{"formula": "wolframite NiO4W", "xc": "r²SCAN+U", "Debye mean of the sound speeds [km/s]": 3.40, "highest sound speed in any direction [km/s]": 6.85, "lowest sound speed in any direction [km/s]": 2.30, "acoustic impedance of a polycrystal [MRayl]": 46.6, "least lattice thermal conductivity at 300 K by Cahill's model [W/(m K)]": 1.16}
{"formula": "Y3InTe2", "sg": "Immm", "xc": "r²SCAN", "remark": "metallic, and in good metals electrons carry most of the heat", "Debye mean of the sound speeds [km/s]": 2.51, "highest sound speed in any direction [km/s]": 5.01, "lowest sound speed in any direction [km/s]": 1.63, "acoustic impedance of a polycrystal [MRayl]": 24.5, "least lattice thermal conductivity at 300 K by Cahill's model [W/(m K)]": 0.49}
{"formula": "O2Ti-II", "sg": "Pbcn, orthorhombic", "xc": "r²SCAN", "Debye mean of the sound speeds [km/s]": 5.19, "highest sound speed in any direction [km/s]": 9.75, "lowest sound speed in any direction [km/s]": 4.09, "acoustic impedance of a polycrystal [MRayl]": 39.1, "least lattice thermal conductivity at 300 K by Cahill's model [W/(m K)]": 1.51}
{"formula": "HgMgO2", "sg": "R-3m, rhombohedral", "xc": "r²SCAN", "Debye mean of the sound speeds [km/s]": 1.69, "highest sound speed in any direction [km/s]": 7.36, "lowest sound speed in any direction [km/s]": 0.67, "acoustic impedance of a polycrystal [MRayl]": 34.2, "least lattice thermal conductivity at 300 K by Cahill's model [W/(m K)]": 0.74}